Calculated properties

MgCd4Se5 (R3m) (-2.4% isotropic strain within the (0001) plane) was studied in r²SCAN, where its average volume per atom equals 27.6 A^3/atom. cubic calcium fluoride was studied in r²SCAN, where its lattice parameter along the a axis equals 5.439 Å, its theoretical density equals 3.223 g/cc, its average nearest-neighbor distance equals 2.355 Å and its average distance between Ca and its 8 nearest neighbours equals 2.355 Å. Experiment gives it a = 5.45 Å and a density of 3.2 g/cm³ (fluorite, colorless). Within LDA, AlBNP (P3m1) (P = 5 GPa) is found to have a calculated energy gap of 0.96 eV. WAs2 (C2/m) (+3% uniaxial strain along [010]) was studied in WC, where its density of states within about 0.2 eV of the Fermi energy equals 0.440 states/eV per atom. Within r2SCAN+SOC, FeCoS2 (P-4m2) (constrained to the MnCoS2 lattice) is found to have a density of states within about 0.2 eV of the Fermi energy of 0.404 states/eV per atom. Within HSE06, NbSi4C2Ge3 (Imm2) is found to have a min. optical phonon freq. at Γ (imag. as negative) of 89.44 cm-1. Within TASK, BaWAs3 (C2/m) is found to have a calculated energy gap of 0.00 eV. Cs2HgBr3Cl (Cm) was studied in EV93, where its average electronic part of the relative permittivity equals 3.098 and its direction-averaged n(0) equals 1.760.